DFT results

## tetragonal intermetallic AcAl₂ (space group I4₁/amd)
r2SCAN meta-GGA results
net magnetic moment μ: 0.00 μ_B/atom

## orthorhombic intermetallic ScCu₃Al₂ (space group Cmmm)
r2SCAN meta-GGA results
net magnetic moment μ: 0.00 μ_B/atom

## orthorhombic La2 O7 Sr1 Te1 (space group Cmcm)
HSE06 hybrid DFT results
net magnetic moment μ: 0.00 μ_B/atom

## SnSi9 (space group P2/c)
r2SCAN meta-GGA results
net magnetic moment μ: 0.00 μ_B/atom